First-principles data

## AgBSe2 (space group I-42d)
r2SCAN+rVV10 results
theoretical density: 6.09 g/cc
decomposition energy (negative if stable): 45 meV per atom
cohesive energy of the solid: 3.85 eV per atom

## cubic PtGaSi (space group F4̄3m)
r2SCAN meta-GGA results
theoretical density: 9.73 g/cc
decomposition energy (negative if stable): 25 meV per atom
cohesive energy of the solid: 4.93 eV per atom
total DOS at the Fermi energy: 0.35 per eV per atom

## KAlGeO4 (space group I-4)
r2SCAN meta-GGA results
theoretical density: 3.02 g/cc
cohesive energy of the solid: 5.26 eV per atom

## monoclinic Na₄SnO₃ (space group Cc)
r2SCAN meta-GGA results
theoretical density: 3.25 g/cc
decomposition energy (negative if stable): -35 meV per atom
cohesive energy of the solid: 3.55 eV per atom

## SnSb2Te (space group R-3m), no spin
r2SCAN+rVV10 results
theoretical density: 6.79 g/cc
cohesive energy of the solid: 2.94 eV per atom
total DOS at the Fermi energy: 0.214 per eV per atom

## tetragonal KBa₄Sb₃O (space group I4/mcm)
r2SCAN+rVV10 results
theoretical density: 4.98 g/cc
decomposition energy (negative if stable): -42 meV per atom
cohesive energy of the solid: 3.92 eV per atom

## Ta5GeB2 (space group I4/mcm)
GGA-PBE results
theoretical density: 14.44 g/cc
decomposition energy (negative if stable): -43 meV per atom
cohesive energy of the solid: 7.71 eV per atom
total DOS at the Fermi energy: 0.34 per eV per atom

## monoclinic AuOCl (space group P2₁/c)
r2SCAN+D4 results
theoretical density: 7.03 g/cc
decomposition energy (negative if stable): 53 meV per atom